Calculated properties

Calculations on H-passivated Si(111) (one H per top Si atom) in which 2.6 H/nm² have been swapped for I (in-plane supercell area: 1.15 nm2) with r2SCAN+rVV10 (remark: this method missed its lab check on level shifts) yield a shift of the vacuum level from the unmodified surface, relative to the potential deep in the slab of 0.39 eV.
With optB88-vdW//rev-vdW-DF2, we obtain for CH2C* + O* → CHC* + OH* on Rh(111) (remark: not checked against measurements) a ΔE_rxn (species adsorbed separately) of 0.72 eV.
Calculations on a vanadium substitutional on C in 4H-carborundum [P6_3mc, #186] (polytype 4H, cubic-like (k) C position, uncharged, 3 unpaired e⁻, V displaced on relaxation to an interstitial-like position next to the vacated site, 1E20 defects/cm3) with r2SCAN + T-matrix and Boltzmann transport (remark: this method missed its lab check; leaves out scattering by the defect's spin or reorientation) yield a mode-averaged phonon-defect scattering rate at 2 THz with only the interatomic force constants (IFCs) perturbed of 0.32 ns⁻¹, a mode-averaged phonon-defect scattering rate at 3 THz with only the interatomic force constants (IFCs) perturbed of 1.8 ns⁻¹, a mode-averaged phonon-defect scattering rate at 4 THz with only the interatomic force constants (IFCs) perturbed of 7.0 ns⁻¹, a mode-averaged phonon-defect scattering rate at 6 THz with only the interatomic force constants (IFCs) perturbed of 85 ns⁻¹, a mode-averaged phonon-defect scattering rate at 8 THz with only the interatomic force constants (IFCs) perturbed of 200 ns⁻¹ and a mode-averaged phonon-defect scattering rate at 12 THz with only the interatomic force constants (IFCs) perturbed of 180 ns⁻¹.
With BEEF-vdW on rescaled rev-vdW-DF2 geometries, we obtain for Sb_Ir in Ir(111) (site depth 4.4 Å) (remark: the same calculation in rev-vdW-DF2 missed its lab check on pure metals) a substitution energy E_sub with SbH3 gas minus 3/2 H2 as the Sb reservoir and solid Ir as the Ir reservoir of -0.16 eV.
Calculations on a Ga atom (bonded to 4 O; 3.53 Å from the defect) at an O vacancy (charge 0; the missing O was bonded to 1 In, 1 Ga and 2 Zn; nearest metals Ga at 1.7 Å, Zn at 1.7 Å, Zn at 1.9 Å, In at 2.8 Å and Ga at 3.5 Å) in amorphous In-Ga-Zn oxide (In:Ga:Zn = 1:3:6) with DFT-r2SCAN (remark: not checked against measurements; a learned potential made the glass; with the core hole its sign may differ) yield an initial-state Ga 1s binding energy relative to the average for gallium in the defect-free film of 0.22 eV and an initial-state contribution to the Ga 1s binding energy shift, referenced to the same atom with no defect present of -0.06 eV.
With ωB97M-V//ωB97X-D3(BJ), we obtain for gaseous SiF3(PMe3) (name: trifluoro(trimethylphosphine)silicon) (remark: not checked against measurements) an adiabatic electron affinity (AEA) with the anion as a loose complex of fragments of 2.30 eV.
Calculations on fragmentation of a free Te(SH) molecule into Te⁺ + SH⁻ by inelastic electron scattering with PBE0-D3(BJ)//ωB97X-D3(BJ) (remark: not checked against measurements) yield a thermodynamic threshold energy at 0 K of 9.19 eV.
With r2SCAN-D4//ωB97X-D3(BJ), we obtain for the reaction CF2I(g) → CFI(g) + F(g) (remark: not checked against measurements) a bond cleavage energy at 0 K of 4.36 eV.
With DFT-r2SCAN, we obtain for an O atom (bonded to 3 In and 1 Zn at 2.02 to 2.23 Å) in a-In-Zn-O (cation ratio In:Zn = 5:1) (pristine structure from quench run 1) (remark: such values missed their lab check; a learned potential made the glass) a NQCC C_Q for ¹⁷O of -1.43 MHz and an asymmetry ηQ of the quadrupole coupling tensor of 0.30.
With PW6B95-D3(BJ)//ωB97X-D3(BJ), we obtain for the gas-phase reaction between TaF5 and SiCl2 yielding the insertion product Ta(SiCl2F)F4 (remark: the same calculation in ωB97M-V missed its lab check on transition metals' reaction enthalpies) an enthalpy of reaction at 298 K of -100.2 kJ/mol.
With r2SCAN ΔSCF on r2SCAN+rVV10 geometries, we obtain for a C atom (bonded to H, N and 2 C; C-N 1.44 Å, C-C 1.52 Å) of intact adsorbed SiH3(NiPr2) on uncovered (0001) face of ruthenium (0.99 nm⁻² coverage) (remark: its lab check passed, but had no case like this; at best metastable, as a reacted form is lower) a C 1s binding energy (referenced to the Fermi level, calibrated to one measured line) of 285.35 eV.
With DFT-PBEsol, we obtain for aluminum atoms randomly occupying tantalum lattice sites in tantalum mononitride [Fm-3m, #225] (concentration 12% on the tantalum sublattice, 5.8 per 100 sites overall) (remark: the perfect host distorts too) a typical Al–Al nearest-neighbor distance of 2.98 Å, a typical dNN(Al→Ta) of 3.05 Å, a typical dNN(Al→N) of 1.99 Å, a typical Ta–Ta nearest-neighbor distance of 2.84 Å, a typical dNN(Ta→N) of 2.16 Å and a typical N–N nearest-neighbor distance of 2.82 Å.
Calculations on a Co atom (bonded to 5 C and Co; one of 2 alike) of intact adsorbed dicobalt hexacarbonyl tert-butylacetylene on pristine surface of amorphous InGaZnO4 (0.86 nm⁻² coverage) with r2SCAN+rVV10 (remark: one small patch, and a learned potential made the glass) yield a d_min(Co–C) of 1.76 Å, a max. Co-C bond distance of 1.97 Å, an internuclear distance of the cobalt-cobalt bond of 2.45 Å and a height z (z = 0 at the top heavy atom of the adsorbate-free surface) of 2.2 Å.
Calculations on Ti at the Σ5 (210)[001] symmetric tilt grain boundary in bcc Mo (one solute atom per 0.89 nm²) with RPBE (remark: only its sign in r2SCAN was checked against measurements) yield a Rice-Wang change in work of separation per solute atom, solute at its most stable site on either fracture surface (negative if embrittling) of -0.26 eV.
Calculations on the gas-phase reaction SiCl3(StBu) → SiCl3 + StBu with ωB97M(2)//PBE0-D3(BJ) (remark: not checked against measurements) yield a bond-breaking enthalpy at 298 K of 368.6 kJ/mol.
Calculations on a single Nb adatom on the Nb(110) surface with transition-state theory on RPBE with r2SCAN+rVV10's prefactor (remark: the same calculation in r2SCAN+rVV10 missed its lab check on barriers; functionals disagree on its spin) yield a rate constant k_hop(25 °C) per path, easiest direction of 5.4e+07 s⁻¹, a rate constant k_hop(100 °C) per path, easiest direction of 4.4e+08 s⁻¹, a rate constant k_hop(250 °C) per path, easiest direction of 4.7e+09 s⁻¹ and a rate constant k_hop(400 °C) per path, easiest direction of 1.8e+10 s⁻¹.
Calculations on interstitial B (B_i) in titanium mononitride [Fm-3m, #225] (alternative low-energy site, B coordinated by 4 N, 1.84 Å from the nearest ideal N position) with DFT-r2SCAN yield a QTAIM atomic charge q(B) of 1.94 e and a B Bader volume of 1.9 Å^3.
With harmonic transition-state theory on rev-vdW-DF2, we obtain for the reaction C2H4* → 2 CH2* on Pt(111) (remark: this method missed its lab check on barriers) a log10(k1/s⁻¹), forward step, T = 200 °C of -7.2, a log10(k1/s⁻¹), forward step, T = 300 °C of -3.6, a log10(k1/s⁻¹), forward step, T = 400 °C of -1.1, a log10 kb (s⁻¹ per site, unit coverages) at 300 °C of 1.1 and a log10 γ at 300 °C, γ = reaction probability per gas-surface collision of -7.9.
With rev-vdW-DF2, we obtain for AlHF(ads) → AlF(ads) + H(ads) on the W(110) surface a length of the breaking Al-H bond in the transition state of 2.10 Å, an imaginary frequency of the transition state (magnitude, rigid slab) of 460 1/cm, a net atomic Bader charges summed over the adsorbate in the transition state of 0.20 e and a zero-point vibrational energy correction to the forward reaction barrier of -0.06 eV.
Calculations on a freestanding WSe2 monolayer with adsorbed HF (molecularly adsorbed at 0.66 per nm²) with ωB97M-V//r2SCAN+rVV10 (remark: not checked against measurements) yield an E_ads (negative for stable adsorption) of -0.13 eV.
With r2SCAN-D4//ωB97X-D3(BJ), we obtain for the gas-phase ion-pair formation e⁻ + As(OEt)2 → As(OEt)⁻ + OEt⁺ (rearranged) + e⁻ (remark: not checked against measurements) a thermodynamic threshold energy at 0 K of 8.43 eV.
Calculations on ion-pair production in the gas phase (e + BF3(OH2) → BF2(OH2)⁺ + F⁻ + e) with r2SCAN-D4//ωB97X-D3(BJ) (remark: not checked against measurements) yield a thermodynamic threshold energy at 0 K of 9.80 eV.
With transition-state theory on optB88-vdW//r2SCAN+rVV10, we obtain for tetrakis(dimethylamido)zirconium adsorbed on a full inhibitor layer of acetic acid (bound by AcOH + OH* → C2H3O2* + H2O; 4.5 per nm²), less one molecule per cell, on monoclinic ZrO2(-111), hydroxylated (4.5 bridging OH per nm²) (in-plane cell area 1.33 nm², pressure of the gas 10 Pa) (remark: not checked against measurements; with estimated vibrations) a log10 θeq of the intact molecule at 250 °C, neglecting reactions of -6.1.
With DFT-HSE06, we obtain for the C-H pair (C_O–H_i) in alpha-aluminium oxide [R-3c, #167] (ground-state configuration in each charge state) (remark: not checked against measurements) a (-1/0) thermodynamic transition level above the valence band edge of 3.62 eV, a pressure dependence of the (0/-1) level above EV, d(ET − EV)/dP of 10 meV/GPa and a pressure dependence of the (0/-1) level depth below EC, d(EC − ET)/dP of 41 meV/GPa.
With r2SCAN + transition-state theory with r2SCAN vibrations, we obtain for a Mo self-interstitial (Mo_i) in Al8Mo3 [C2/m, #12] (beta = 101°) (remark: this method missed its lab check on diffusion in compounds; its lowest form is Mo on Al's site plus Al interstitial; a lower path may exist) a lg D of the migrating defect in the [010] direction (b axis), D in cm² s⁻¹, 300 °C of -10.4.
With scalar-relativistic r2SCAN, we obtain for an isolated neutral Rb–Cd atom pair (different orbitals for different spins, lowest state found) a mean-square total spin ⟨S²⟩ at a distance of 0.3 Å of 3.75, a mean-square total spin ⟨S²⟩ at a distance of 0.35 Å of 0.77, a mean-square total spin ⟨S²⟩ at a distance of 0.4 Å of 3.76, a mean-square total spin ⟨S²⟩ at a distance of 0.45 Å of 8.75, a mean-square total spin ⟨S²⟩ at a distance of 0.5 Å of 3.76 and a mean-square total spin ⟨S²⟩ at a distance of 0.6 Å of 3.76.
Calculations on H3PO4-assisted hydrolysis of the B–N bond in the SiBN cluster model B(OH)2-NHSiH3 in aqueous solution (3 additional explicit H₂O, etchant at 1 mol L⁻¹, associative reaction path) with ωB97M-V/SMD//B3LYP-D4 (remark: this method missed its lab check) yield a ΔG of the reactant complex vs. separated reactants (25 °C) of 21.7 kJ/mol, a G_rel of the 1st TS (forming B–O bond, 25 °C, zero at separated reactants) of 60.7 kJ/mol, a relative Gibbs energy of intermediate 1 (adduct, 25 °C, separated reactants = 0) of 26.7 kJ/mol, a second-intermediate free energy referenced to the free reactants (adduct, 25 °C) of 15.3 kJ/mol, a Gibbs energy ΔG of the B–N bond-breaking transition state TS3 at 25 °C referenced to infinitely separated reactants of 27.5 kJ/mol and a Gibbs free energy of the product complex relative to the separated reactants at 25 °C of -18.8 kJ/mol.
With r2SCAN+SOC, we obtain for Sc3OsC4 [Immm, #71] (crystal structure from r²SCAN, cell edges a, b, c in order of increasing length) a ρ₀λ product along a (constant mean free path approximation) of 28.1 ×10⁻¹⁶ Ω m², a (ρ₀λ)_b, constant mean free path of 9.39 ×10⁻¹⁶ Ω m², a product of bulk resistivity and electron mean free path for current along c, with constant mean free path of 53.4 ×10⁻¹⁶ Ω m² and a resistivity scaling figure of merit ρλ (constant-λ approximation, from orientation-averaged σ) of 18.7 ×10⁻¹⁶ Ω m².
Calculations on the aqueous conversion of [As(C2O4)(OH)] (trigonal pyramidal, singlet, ligand bound by 2 carboxyl O) to [As(C2O4)(OH)(H2O)] (seesaw, singlet, ligand bound by 2 carboxyl O) (balanced by liquid water; ligand, in any protonation state: oxalate) with LC-ωPBE-D3(BJ)/SMD//B3LYP-D4 with no outer waters (remark: not checked against measurements) yield a standard Gibbs energy change (ΔG°, 25 °C) of 15.6 kJ/mol.
With transition-state theory on optB88-vdW//r2SCAN+rVV10, we obtain for the reaction [C4H9O3P]H* + Hf(NMe2)4 → [C4H9O3P]Hf(NMe2)3* + HNMe2 (Hf(NMe2)4 = tetrakis(dimethylamido)hafnium) at a full inhibitor layer of butylphosphonic acid (bound by BuPO3H2 → PC4H10O3* + ½ H2; 5.4 per nm²) on clean (111) facet of Cu (in-plane cell area 1.48 nm², pressure of the gas 10 Pa) (remark: not checked against measurements; from a constrained structure, not a true saddle; the final products' energy is unknown; with estimated vibrations) a base-10 logarithm of the per-site net rate in s⁻¹ at 150 °C, assuming no competing reactions of -28.5, a base-10 logarithm of the per-site net rate in s⁻¹ at 250 °C, assuming no competing reactions of -24.1 and a base-10 logarithm of the per-site net rate in s⁻¹ at 350 °C, assuming no competing reactions of -21.1.
With PBE0-D3(BJ)//ωB97X-D3(BJ), we obtain for the gas-phase electron-impact dissociative ionization e + SiF(OSiH3) → Si(OSiH3)⁺ + F + 2e (remark: not checked against measurements) a thermodynamic threshold energy at 0 K of 12.71 eV.
With r2SCAN+rVV10, we obtain for bis(cyclopentadienyl)dimethylhafnium adsorbed on a full inhibitor layer of acetylacetone (enol) (bound by Hacac + OH* → C5H7O2* + H2O; 3.3 per nm²), less one molecule per cell, on a-HfO2 (6.7 OH/nm²) (1.19 nm² periodic slab model) (remark: not checked against measurements; one patch of a glass that a learned potential made) an energy of molecular adsorption, with negative values meaning bound of -0.62 eV.